Calculated properties

compound	case	method	remark	energy of molecular adsorption, with negative values meaning bound [eV]
amorphous SiO2 with 4.1 OH per nm²	tricarbonyl(trimethylenemethane)ruthenium adsorbed on a full inhibitor layer of phenol (bound by phenol + OH* → C6H5O* + H2O; 4.1 per nm²), less one molecule per cell,, 1.45 nm² cell	r2SCAN+rVV10	not checked against measurements; one patch of a glass that a learned potential made; the slab has a lower form	-0.63
model ruthenium native oxide, disordered RuO2 on Ru(0001), OH density 3.8 per nm²	H2O adsorbed on a full inhibitor layer of butanethiol (bound by BuSH + OH* → C4H9S* + H2O; 3.8 per nm²), A = 1.57 nm² per cell	r2SCAN+rVV10	this method missed its lab check on layers' densities and losses; its electronic state is in doubt; one patch of a glass that a learned potential made	-0.96
a-Al2O3 slab with 7.2 surface OH per nm²	WOCl4 adsorbed on a full inhibitor layer of (dimethylamino)trimethylsilane (bound by SiMe3(NMe2) + H* → SiC3H9* + C2H7N; 2.7 per nm²), less one molecule per cell,, A = 1.11 nm² per cell	rev-vdW-DF2//r2SCAN+rVV10	not checked against measurements; one patch of a glass that a learned potential made; the adsorbed precursor has a lower state, perhaps behind a barrier; the slab has a lower form	-1.12
amorphous Si3N4 with 4.3 NH2 and 4.3 NH per nm², carrying the product of N-H* + MoCp2H2 → N-MoH2(C5H5)* + CpH	H2 adsorbed, A = 1.16 nm² per cell	optB88-vdW//r2SCAN+rVV10	not checked against measurements; includes a rearrangement of the surface; one patch of a glass that a learned potential made; the slab has a lower form	-0.19
bare TiN(100) slab	bis(ethylcyclopentadienyl)ruthenium adsorbed on a full inhibitor layer of acetone (bound by acetone → C3H5O* + ½ H2; 3.4 per nm²), A = 1.78 nm² per cell	r2SCAN+rVV10	not checked against measurements	-0.71
a-HfO2 slab with 6.7 surface OH per nm²	H2O adsorbed on a full inhibitor layer of 1-octanethiol (bound by OctSH + OH* → C8H17S* + H2O; 4.2 per nm²), A = 1.19 nm² per cell	HSE06-D3(BJ)//r2SCAN+rVV10	r2SCAN+rVV10 missed its lab check on layers' densities and losses; one patch of a glass that a learned potential made	-1.00
Ru(0001) (clean surface)	triisobutylaluminium adsorbed on a full inhibitor layer of butanethiol (bound by BuSH → C4H9S* + ½ H2; 5.7 per nm²), A = 1.57 nm² per cell	optB88-vdW//r2SCAN+rVV10	not checked against measurements	-0.98
W(110) (clean surface)	pentakis(dimethylamido)tantalum adsorbed on a full inhibitor layer of aniline (bound by aniline → C6H6N* + ½ H2; 2.7 per nm²), A = 1.48 nm² per cell	r2SCAN+rVV10	not checked against measurements	-1.03
0.50 ML O/Mo(110) in the (2×1) phase (3-fold hollow sites)	MoF6 adsorbed, A = 1.12 nm² per cell	r2SCAN+rVV10	not checked against measurements; includes a rearrangement of the surface	-2.33
Cu(100) with 0.5 ML Cl in fourfold hollows, c(2×2)	Mo(CO)6 adsorbed, A = 1.01 nm² per cell	optB88-vdW//r2SCAN+rVV10	not checked against measurements	-0.49
pristine cubic TaN(100), distorted	(cyclopentadienyl)tris(dimethylamido)hafnium adsorbed, A = 1.54 nm² per cell	optB88-vdW//r2SCAN+rVV10	not checked against measurements; a structure isn't fully relaxed; includes a rearrangement of the surface; its electronic state is in doubt; the ideal slab's distortion is peculiar to this cell	-3.21
amorphous MoO3, OH coverage 4.1 nm⁻² (native MoOx model)	dicarbonyl(methylcyclopentadienyl)(nitrosyl)molybdenum adsorbed, A = 1.46 nm² per cell	rev-vdW-DF2//r2SCAN+rVV10	not checked against measurements; one patch of a glass that a learned potential made	-0.94